First-principles data

Within HSE06+SOC, monoclinic copper mercury indium telluride (CuHgInTe3) in Cm is found to have a largest principal value of the undoped σ/τ tensor at 300 K of 0.0012 ×10¹⁸ per Ω m s, a largest principal value of the undoped σ/τ tensor at 600 K of 0.088 ×10¹⁸ per Ω m s, a largest principal value of the undoped σ/τ tensor at 900 K of 0.45 ×10¹⁸ per Ω m s, an undoped electrical conductivity over relaxation time along the second principal axis at 300 K of 0.0011 ×10¹⁸ per Ω m s, an undoped electrical conductivity over relaxation time along the second principal axis at 600 K of 0.082 ×10¹⁸ per Ω m s and an undoped electrical conductivity over relaxation time along the second principal axis at 900 K of 0.42 ×10¹⁸ per Ω m s.
Within r2SCAN+rVV10, monoclinic CrTeS4 in P2/m (at 600 K) is found to have a median phonon group velocity (heat-carrying modes, κ_max direction) of 2.7 km/s and a median relaxation time of heat-carrying phonons along the highest-κ direction of 6.0 ps.